Calculated properties

Within B2GP-PLYP-D3(BJ)//ωB97X-D3(BJ), gaseous TaFCl2 (name: dichlorofluorotantalum) (remark: a ground state's spin is unsure) is found to have a singlet–triplet electronic energy gap (ET − ES) of 0.08 eV.